{"formula": "Co4TaZr", "sg": "F-43m", "xc": "DFT-r2SCAN", "saturation magnetisation μ_0M_s [T]": 0.72, "spin polarization P at the Fermi energy [%]": 45}
{"formula": "Ca2NbO6Yb", "sg": "Pc", "xc": "DFT-r2SCAN", "saturation magnetisation μ_0M_s [T]": 0.090}
{"formula": "Cl6NaPuSn", "sg": "P-31c", "xc": "r2SCAN+rVV10", "saturation magnetisation μ_0M_s [T]": 0.23}
{"formula": "Ba2O6PuTh", "sg": "C2/m", "xc": "r2SCAN+U", "saturation magnetisation μ_0M_s [T]": 0.26}